First-principles data

In_3/Si(100)-p(2×2), clean, asymmetric dimers, unreacted with the surface | DFT (PBEsol) (remark: the same calculation in r2SCAN+rVV10 missed its lab check) | total energy difference, heaped or upright configuration minus flat-lying configuration 1.65 eV